| Compound | Case | Theory | Remark | Oxygen-17 quadrupolar coupling C_Q [MHz] | Quadrupolar asymmetry |
|---|---|---|---|---|---|
| amorphous InGaZnO4 of low density (5.53 g/cm³) | O atom (of a hydroxyl; neighbours Ga at 1.90 Å (which has 4 O), Ga at 2.06 Å (5 O); H at 1.002 Å; 1.0 Å from the defect) at an O vacancy holding two H (charge +2; as one H on metal and a hydroxyl; the missing O was bonded to 1 Ga and 2 Zn; nearest metals Ga at 2.1 Å, Zn at 2.2 Å, Zn at 2.5 Å, Zn at 3.3 Å and Ga at 3.9 Å) | HSE06 on r2SCAN geometries | such values missed their lab check; a learned potential made the glass; the sign means little, as η is near 1 | 5.01 | 0.78 |